First-principles data

Calculations on WMo3N4 [Imm2] (-1.2% uniaxial strain along [001]) with DFT (LDA) yield a maximum distance from Mo to its first-shell neighbors of 2.184 Å and a mean ε_trans of 0.286 %.